Li2Sr2Ge3 (Cmcm); r²SCAN; computed energy gap 0.00 eV
thortveitite (Sc2Si2O7) (C2/m); GW (G0W0 from r²SCAN); computed energy gap 7.79 eV
Cu4MgY5 (P4/mmm, tetragonal); r²SCAN; computed energy gap 0.00 eV
Mg2Li3SbS6 (C2/m, monoclinic); r²SCAN; computed energy gap 1.30 eV
TcFr2Cl6 (Fm-3m, cubic); HSE; computed energy gap 3.31 eV
Nb2Ru3Sn2 (R3m); HSE; computed energy gap 0.71 eV
K2FeCl2F2 (C2/m); HSE; computed energy gap 4.25 eV
Ta3Se4S2 (P3m1, trigonal); HSE; computed energy gap 0.00 eV
C4H9N7 (P21/m, monoclinic); HSE; computed energy gap 6.46 eV
IrNa2N (P-3m1, trigonal); r²SCAN; computed energy gap 0.00 eV
CeBaLiTe3 (Cmcm, orthorhombic); HSE; computed energy gap 1.76 eV
K2SeBr2F4 (I4/mmm, tetragonal); r²SCAN; computed energy gap 2.10 eV